SrV6O11 [P63/mmc], (0001) surface, ending in V over 4 O by r²SCAN -> vacuum work function 3.94 eV
Li3Al2 [R-3m], (0001) surface, ending in half a plane of Li over Li and Al by r²SCAN -> vacuum work function 2.81 eV
Ag2CuVTe4 [P-42m], (111) surface, ending in Ag2Cu over 3 Te by r2SCAN+rVV10 -> vacuum work function 5.66 eV
CaPd2Al3 [P6/mmm], (10-10) surface, ending in half a plane of Al over Pd by r²SCAN -> vacuum work function 4.16 eV
Ba7Al13 [P-3m1], (10-10) surface, ending in 2 Al over Ba2Al3, 2 Al and Ba2Al3 by r²SCAN -> vacuum work function 3.13 eV
Ni3PtSi4 [Pm], (100) surface, ending in Si over 2 Ni by r²SCAN -> vacuum work function 4.95 eV
La2Rh2Ga [Cmce], (110) surface, ending in Ga over LaRh by r²SCAN -> vacuum work function 3.27 eV
LaScNi2Ga2 [P-3m1], (0001) surface, ending in La over NiGa by r²SCAN -> vacuum work function 3.05 eV
orthorhombic NbCoP [#62], (0 0 1)-oriented surface, Nb termination above P by r²SCAN -> vacuum work function 3.87 eV
monoclinic TaSb₂ [#12], (1 0 1̄)-oriented surface, Sb termination above Sb and Ta by r²SCAN -> vacuum work function 4.86 eV
hexagonal ZrFe₆Ge₆ [#191], (0001)-oriented surface, a half-occupied layer of Ge termination above Ge by r²SCAN -> vacuum work function 5.13 eV
tetragonal Ta₃PdCu [#107], (1 0 1)-oriented surface, Pd termination above Ta by r²SCAN -> vacuum work function 4.47 eV